Calculated properties

InGaZnO$_4$ in the amorphous phase, In atom (bonded to 6 O; to 5 O without the defect; 2.71 Å from the defect) at interstitial H (charge +1; as a hydroxyl; nearest metals Zn at 2.4 Å, Zn at 2.5 Å, Zn at 2.6 Å, In at 2.7 Å and Zn at 2.9 Å) by DFT-r2SCAN (remark: such values missed their lab check, which had only other elements; a learned potential made the glass; includes a lasting rearrangement of the glass) → ¹¹⁵In C_Q 190 MHz, electric field gradient asymmetry parameter 0.54